formula & symmetry & system & theory & result \\
\hline
VTi2GeSi5 & I4mm & - & PET-OMat-S (machine-learned potential) & elastic stiffness coefficient c11 142.2 GPa; elastic stiffness coefficient c12 165.8 GPa; elastic stiffness coefficient c13 87.68 GPa; elastic stiffness coefficient c33 234.9 GPa; elastic stiffness coefficient c44 143.4 GPa \\
ordered CuAl0.5Ga0.5O2 & P-3m1 & - & SevenNet-l3i5 (machine-learned potential) & VRH shear modulus G 64.07 GPa; VRH Young's modulus 170.1 GPa; elastic stiffness coefficient c11 239.1 GPa; elastic stiffness coefficient c12 80.40 GPa; elastic stiffness coefficient c13 106.0 GPa; elastic stiffness coefficient c33 508.7 GPa \\
Fe3Ni3AlSb & Amm2 & biaxially strained by -0.75% in the (001) plane & DFT (PBEsol) & density of states within about 0.2 eV of the Fermi energy 0.782 states/eV per atom; spin polarization P close to the Fermi level -28.43 %; maximum local spin moment 1.986 Bohr magnetons; strain energy per atom 1.421 meV/atom; average in-plane normal stress (+ tensile, − compressive) -2.523 GPa \\
Pb2BiNbO6 & P4/mmm & - & DFT (PBEsol) & lowest q = 0 optical phonon frequency ν_opt (minus sign if imaginary) -218.7 cm^-1 \\